Calculated properties

We ran PET-OMat-S (machine-learned potential) on Ti$_{8}$Si [I4/mmm, no. 139] and found that its C44 is 51.50 GPa, its ν$_{H}$ is 0.360, its longitudinal wave speed c$_{L}$ in a polycrystal is 5.934 km s⁻¹, its v$_{t}$ (polycrystal) is 2.771 km s⁻¹ and its Debye temperature from elastic wave velocities is 364.4 K.
We ran DFT (LDA) on a neutral sulfur vacancy defect (site 3 of 4) in CdS [R3m, no. 160] (supercell of 32 atoms, under cadmium-rich conditions) and found that its E$_{form}$ is 1.7 eV.
We ran DFT-r2SCAN on the (100) surface of Ni$_{5}$Ge [Cmmm, no. 65] (d$_{slab}$ = 5.3 Å) and found that its near-Fermi-level density of states (DOS, window half-width ≈ 0.2 eV) is 0.969 states/eV per atom, its spin polarization around the Fermi energy is -55.86 % and its highest spin moment of any atom is 0.660 μ_B.
We ran revTPSS on In$_{2}$Al$_{3}$P$_{5}$ [R3m, no. 160] (remark: doubtful: it includes the strain energy of another functional's geometry) and found that its ΔE$_{f}$ is -0.4 eV atom⁻¹.
We ran DFT-r2SCAN on Ag2Ga2SSe3 [C2] and found that its electron band mass is 0.12 mₑ.
When a substitutional antimony impurity at the molybdenum site in TaWMoN$_{3}$ [P3, no. 143] (1 out of 6) is calculated with r2SCAN+rVV10+SOC (remark: doubtful: it includes the strain energy of another functional's geometry), the substitutional energy is 3.7 eV.
We ran DFT-PBEsol on the (010) surface of HfZrSn [Pnma, no. 62] (d$_{slab}$ = 9.6 Å) and found that its work function Φ is 4.2 eV.
When a neutral lead vacancy defect in RbPb$_{2}$Br$_{5}$ [I4/mcm, no. 140] (32-atom supercell, elemental reference states) is calculated with r2SCAN+rVV10, the E$_{form}$ is 4.4 eV.
We ran DD-r2SCANH on a substitutional sulfur impurity at the oxygen site (next to 3 Lu) in La$_{2}$LuScO$_{6}$ [P-6m2, no. 187] (1 out of 24) and found that its calculated largest spacing between adjacent energy levels near the Fermi level is 4.979 eV and its calculated gap between the highest occupied and lowest unoccupied levels is 4.979 eV.
We ran DFT-r2SCAN on a substitutional bismuth impurity at the sulfur site in BeCd$_{3}$S$_{4}$ [P-43m, no. 215] (1 out of 16) and found that its substitutional energy is 3.6 eV.
When the (110) surface of PtNiAl$_{2}$ [Fm-3m, no. 225] (d$_{slab}$ = 6.3 Å) is calculated with DFT-PBEsol, the γ$_{surf}$ is 1.5 J m⁻².
When a neutral oxygen vacancy defect (site 1 of 4) in Mg$_{7}$ZnO$_{8}$ [P4/mmm, no. 123] (32 atoms per supercell) is calculated with DFT-HSE06, the calculated largest spacing between adjacent energy levels near the Fermi level is 3.156 eV and the calculated gap between the highest occupied and lowest unoccupied levels is 3.156 eV.
We ran HSE12s on Y$_{2}$RhNi$_{3}$Ga$_{4}$ [C222, no. 21] and found that its near-Fermi-level density of states (DOS, window half-width ≈ 0.4 eV) is 0.460 states/eV per atom.
When TiMo$_{2}$Si$_{2}$Ge$_{4}$ [C2, no. 5] is calculated with DFT-HSE06, the calculated energy band gap is 0.0 eV.
We ran DFT-HSE06 on a neutral oxygen vacancy defect (next to 2 Co and 1 Ni) in Co$_{3}$NiO$_{8}$ [R-3m, no. 166] (24 atoms per supercell) and found that its near-Fermi-level density of states (DOS, window half-width ≈ 0.4 eV) is 0.013 states/eV per atom, its total magnetic moment per cell is 6 μ_B and its highest spin moment of any atom is 1.084 μ_B.
When Ru substituting for Rh in RhCu2In [P4/mmm] (1 in 8) is calculated with DFT-r2SCAN, the unit-cell parameter a is 3.795 Å, the length of lattice vector c is 3.942 Å, the average bond length at the dopant site (12 nearest neighbors) is 2.714 Å and the ΔV$_{atom}$/V$_{atom}$ is 0.023 %.
We ran PET-OMat-S (machine-learned potential) on Ta$_{2}$VRh$_{3}$Ni$_{6}$ [C2/m, no. 12] and found that its K$_{0}$ is 220 GPa.
When a neutral P vacancy in LiEuPSe4 [Ama2] (28-atom cell) is calculated with DFT-r2SCAN, the near-Fermi-level density of states (DOS, window half-width ≈ 0.4 eV) is 0.799 states/eV per atom, the spin polarization around the Fermi energy is 97.68 %, the total magnetic moment per cell is 27 μ_B and the highest spin moment of any atom is 6.763 μ_B.
When WRu$_{3}$Al$_{2}$ [P4/mmm, no. 123] is calculated with DFT-HSE06, the near-Fermi-level density of states (DOS, window half-width ≈ 0.2 eV) is 0.315 states/eV per atom.
We ran MACE-MPA-0 (machine-learned potential) on a neutral silver vacancy defect in IrAg$_{2}$Zn$_{5}$ [C2/m, no. 12] (32-atom supercell, elemental reference states) and found that its E$_{form}$ is 0.5 eV.
We ran DFT-r2SCAN on a substitutional nitrogen impurity at the carbon site in Si$_{4}$CGe$_{3}$ [Pmm2, no. 25] (1 out of 4) and found that its substitutional energy is -1.2 eV.
We ran r2SCAN+rVV10 on a substitutional lead impurity at the vanadium site in scheelite-type ScVO$_{4}$ [I4$_{1}$/a, no. 88] (1 out of 4) and found that its total magnetic moment per cell is 1 μ_B and its highest spin moment of any atom is 0.215 μ_B.
We ran DFT-HSE06 on the (010) surface of La$_{2}$ScTiO$_{6}$ [P2$_{1}$/c, no. 14] (d$_{slab}$ = 8.5 Å) and found that its valence band maximum below the vacuum level is 3.7 eV.
We ran HSEsol on the (110) surface of BaSrAgBi [F-43m, no. 216] (d$_{slab}$ = 11.5 Å) and found that its calculated energy band gap is 0.3 eV.
We ran DFT-HSE06 on the (11-20) surface of CsMoTeO6 [P312] (10.7 Å film) and found that its conduction band minimum below the vacuum level is 4.2 eV.
When the (010) surface of SrMg5Pd2 [Immm] (12.2 Å film) is calculated with mBEEF (remark: doubtful), the near-Fermi-level density of states (DOS, window half-width ≈ 0.2 eV) is 0.499 states/eV per atom.
When the (100) surface of Pt$_{4}$ZnAl$_{3}$ [I4/mmm, no. 139] (d$_{slab}$ = 6.0 Å) is calculated with DFT-r2SCAN, the near-Fermi-level density of states (DOS, window half-width ≈ 0.2 eV) is 0.349 states/eV per atom.
When the (10-10) surface of ZrNiAl [P-62m] (17.8 Å film) is calculated with PET-OMat-S (machine-learned potential), the γ$_{surf}$ is 2.0 J m⁻².
We ran DFT-PBEsol on Ba$_{2}$CuAsO [P2$_{1}$/m, no. 11] and found that its K$_{0}$ is 55 GPa.
We ran DFT-HSE06 on a two-dimensional structure of In$_{2}$Ga$_{4}$Te$_{3}$S$_{3}$ (remark: doubtful) and found that its valence band maximum below the vacuum level is 6.1 eV.
When the (10-10) surface of Ni2Zn2Ge [P-3m1] (10.2 Å film) is calculated with BEEF-vdW, the near-Fermi-level density of states (DOS, window half-width ≈ 0.2 eV) is 0.440 states/eV per atom.
We ran DFT-r2SCAN on Ba3Pd2Ge4 [C2/m] and found that its near-Fermi-level density of states (DOS, window half-width ≈ 0.2 eV) is 0.486 states/eV per atom.